Computed values

[r²SCAN+D3(BJ)] tetragonal NaCa2SbO (space group P4/mmm): E_form = -1.91 eV per atom
[r²SCAN+D4] La2AlTe (space group Cmcm): E_form = -1.12 eV per atom
[SCAN+rVV10] Pb2GeSi7 (space group R3m) (remark: doubtful: it includes the strain energy of another functional's geometry): E_form = 0.26 eV per atom
[SevenNet-0+D3(BJ) (machine-learned potential)] monoclinic Li2H6S3O (space group Cm): E_form = -0.68 eV per atom
[DFT-PBEsol] CdHg2Zn3S6 (space group P3m1): E_form = -0.55 eV per atom
[DFT-PBEsol] tetragonal NdTaSbO (space group P4/nmm): E_form = -1.63 eV per atom
[SevenNet-l3i5 (machine-learned potential)] monoclinic Na2MgZrTe4 (space group P2/m): E_form = -0.92 eV per atom
[DFT-r2SCAN] trigonal BaAg2S2 (space group P-3m1): E_form = -1.07 eV per atom